{"compound": "Ba2HfO4", "space_group": "I4/mmm", "method": "r²SCAN", "total magnetic moment per atom [Bohr magnetons per atom]": 0.00}
{"compound": "Ag3PS4", "space_group": "#121", "method": "HSE", "total magnetic moment per atom [Bohr magnetons per atom]": 0.00}
{"compound": "KTe3O6F", "space_group": "#148", "method": "r²SCAN+rVV10", "total magnetic moment per atom [Bohr magnetons per atom]": 0.00}
{"compound": "SrGd2O4", "space_group": "#62", "method": "r²SCAN", "total magnetic moment per atom [Bohr magnetons per atom]": 0.00}
{"compound": "AgVP2S6", "space_group": "P1", "method": "r²SCAN+rVV10", "remark": "the magnetic order is undecided", "total magnetic moment per atom [Bohr magnetons per atom]": 0.20}
{"compound": "ErRuGa3", "space_group": "#221", "method": "r²SCAN", "remark": "4f moments left out", "total magnetic moment per atom [Bohr magnetons per atom]": 0.00}
{"compound": "TaS3", "space_group": "#12", "method": "r²SCAN+rVV10", "total magnetic moment per atom [Bohr magnetons per atom]": 0.00}
{"compound": "SrMo2TeO9", "space_group": "P21", "method": "r²SCAN", "total magnetic moment per atom [Bohr magnetons per atom]": 0.00}
{"compound": "Ca3FeRhO6", "space_group": "R-3c", "method": "r²SCAN", "total magnetic moment per atom [Bohr magnetons per atom]": 0.00}
{"compound": "Cs2AgNbS4", "space_group": "#70", "method": "r²SCAN+rVV10", "total magnetic moment per atom [Bohr magnetons per atom]": 0.00}
{"compound": "Ag2MnSiSe4", "space_group": "#31", "method": "HSE", "total magnetic moment per atom [Bohr magnetons per atom]": 0.00}
{"compound": "Y2Ir6B", "space_group": "#225", "method": "r²SCAN", "total magnetic moment per atom [Bohr magnetons per atom]": 0.00}